First-principles data

* gas-phase reaction ZnH2 + H2S → ZnH(SH) + H2: ωB97M(2)//PBE0-D3(BJ) (remark: not checked against measurements) reaction enthalpy at 298 K -82.5 kJ/mol
* exchange reaction ReF6(g) + Al(CH3)3(g) → Re(CH3)F5(g) + Al(CH3)2F(g): PBE0-D3(BJ)//ωB97X-D3(BJ) (remark: not checked against measurements; strong spin-orbit coupling is left out) enthalpy of reaction at 298 K -102.6 kJ/mol
* the gas-phase reaction cyclo[C(CH3)(SiCl3)CHCHCHCH] → cyclo[C(SiCl3)CHCHCHCH] + CH3: rev-vdW-DF2//PBE0-D3(BJ) (remark: not checked against measurements) reaction enthalpy at 298 K 294.9 kJ/mol
* gas-phase ligand substitution of TiF4 with SiH3N(CH3)2, giving Ti(N(CH3)2)F3 and releasing SiH3F: PBE0-D3(BJ)//ωB97X-D3(BJ) (remark: not checked against measurements) enthalpy of reaction at 298 K -6.8 kJ/mol
* gas-phase reaction HfCl4 + SiF(OH)(OSiH3)2 → Hf(OSiF(OSiH3)2)Cl3 + HCl, second reactant: a molecular model of a silanol beside a fluoride; surface modeled: silica: ωB97M-V//ωB97X-D3(BJ) (remark: not checked against measurements) enthalpy of reaction at 298 K -13.5 kJ/mol, Gibbs free energy change for the reaction at 100 °C and 1 bar 6.1 kJ/mol, Gibbs free energy change for the reaction at 200 °C and 1 bar 11.6 kJ/mol, Gibbs free energy change for the reaction at 300 °C and 1 bar 17.0 kJ/mol, Gibbs free energy change for the reaction at 400 °C and 1 bar 22.4 kJ/mol
* the gas-phase ligand exchange MoH2Cp2 + AlCl3 → MoHCp2Cl + AlHCl2: PBE0-D3(BJ)//ωB97X-D3(BJ) (remark: not checked against measurements) enthalpy of reaction at 298 K 84.6 kJ/mol
* gas-phase reaction AsH2Br → AsH + HBr: PBE0-D3(BJ) (remark: not checked against measurements) reaction enthalpy at 298 K 188.6 kJ/mol, entropy of reaction, ΔS_rxn (T = 298 K, P = 1 bar) 126 J/(mol K)
* gas-phase reaction Al(Me-amd)(C2H5)2 → Al(Me-amd)(C2H5) + C2H5, Me-amd: N,N'-dimethylacetamidinate: ωB97M-V//PBE0-D3(BJ) (remark: not checked against measurements) reaction enthalpy at 298 K 346.0 kJ/mol